Computed values

[GW (G₀W₀@PBE)] HfZr2O6 (P-3m1, no. 164), at a pressure of 4 GPa: computed minimum direct band gap = 5.124 eV